(OH + H)/Ge(100)-(2×1) (one pair per dimer, all OH on one side of the row), surface Ge atom (bonded to H and 2 Ge, and to N of the adsorbate; 1.7 Å below the adsorbate-free surface's top heavy atom) beside reacted NF3 (split into F2N (on Ge) and F (on Ge)), adsorbed at an areal density of 0.78/nm² by r2SCAN ΔSCF on r2SCAN+rVV10 geometries (remark: a 3p hole stands in for the 3d one; other products may be lower) => core-level Ge 3d5/2 binding energy (from the vacuum level of the adsorbate-free surface, calibrated to one measured line) 34.64 eV, core-level Ge 3d5/2 binding-energy shift (relative to the substrate's own line) 0.80 eV, initial-state part of the Ge 3d5/2 shift (relative to the substrate's own line) 0.37 eV, final-state (screening) part of the Ge 3d5/2 shift (relative to the substrate's own line) 0.43 eV
gas-phase dissociative electron attachment e⁻ + Si(GeH3)(NMe2)3 → Si(GeH3)(NMe2)2⁻ + NMe2 by B2GP-PLYP-D3(BJ)//ωB97X-D3(BJ) (remark: not checked against measurements) => thermochemical threshold energy at 0 K 2.72 eV
gaseous CuO, name: copper monoxide by binary-encounter-Bethe (BEB) theory on G0W0 levels//ωB97X-D3(BJ) (remark: not checked against measurements) => electron-impact ionization rate coefficient (Maxwellian electrons, kT = 2 eV) 1.6e-16 m³/s, electron-impact ionization rate coefficient (Maxwellian electrons, kT = 3 eV) 1.2e-15 m³/s, electron-impact ionization rate coefficient (Maxwellian electrons, kT = 5 eV) 7.4e-15 m³/s, electron-impact ionization rate coefficient (Maxwellian electrons, kT = 10 eV) 3.6e-14 m³/s
SrZrO3 perovskite (1 Zn_Zr + 1 O vacancy per 8 f.u.), most favorable arrangement found, cell and ions relaxed, space group P1, referred to pseudo-cubic axes a ≤ b ≤ c by DFT (PBEsol) (remark: the same calculation in PBEsol on the r2SCAN+rVV10 structure missed its lab check) => optical permittivity along a 4.54, optical permittivity along b 4.59, optical permittivity along c 4.60